Computed values

Ge3Sn (P3m1) by PBE -> V/N 27 Å³ per atom